compound  symmetry  case  functional  remark  result
FeRhCu2  I-4m2  (100) surface, 7.3 Å film  HSE06  -  DOS near EF (about ±0.2 eV) 0.259 states/eV per atom; spin polarization ratio near the Fermi energy -32.01 %; highest spin magnetic moment among all atomic sites 3.582 μ_B
AgScYZn  F-43m, #216  -  LDA  -  DOS near EF (about ±0.2 eV) 1.026 states/eV per atom; Fermi velocity averaged over the Fermi surface 3.006 10⁵ m/s
NbMo5  C2/m  (010) surface, 6.7 Å film  HSE06  doubtful  DOS near EF (about ±0.2 eV) 0.695 states/eV per atom
(110) MgRu2Sc3 surface  P4/mmm, #123  film thickness 4.5 Å  LDA  doubtful  DOS near EF (about ±0.2 eV) 0.740 states/eV per atom
La3RuSn  P21/m  (010) surface, 7.2 Å film  EV93  -  DOS near EF (about ±0.2 eV) 0.836 states/eV per atom
AlCo2Mo  P4/mmm, #123  -  r2SCAN  -  DOS near EF (about ±0.2 eV) 0.395 states/eV per atom; Fermi velocity averaged over the Fermi surface 4.599 10⁵ m/s
(101) Co2Ti3W surface  P4/mmm, #123  film thickness 11.5 Å  HSE06  -  DOS near EF (about ±0.2 eV) 0.542 states/eV per atom
(100) CaGa3Zn surface  I4mm, #107  film thickness 8.3 Å  OFR2  -  DOS near EF (about ±0.2 eV) 0.448 states/eV per atom
AgSn  I4/m, #87  -  N12  -  DOS near EF (about ±0.2 eV) 0.374 states/eV per atom
UCoP2  P4/nmm  -  r2SCAN  -  DOS near EF (about ±0.2 eV) 0.731 states/eV per atom; spin polarization ratio near the Fermi energy 68.20 %; highest spin magnetic moment among all atomic sites 2.033 μ_B
Fe2Mn  Fmmm, #69  -  r2SCAN  -  DOS near EF (about ±0.2 eV) 0.787 states/eV per atom; Fermi velocity averaged over the Fermi surface 3.603 10⁵ m/s; spin polarization ratio near the Fermi energy 48.82 %; highest spin magnetic moment among all atomic sites 2.412 μ_B
Cl6Cs2Os  Fm-3m, #225  -  r2SCAN  -  DOS near EF (about ±0.2 eV) 0.765 states/eV per atom; spin polarization ratio near the Fermi energy -100 %; highest spin magnetic moment among all atomic sites 1.528 μ_B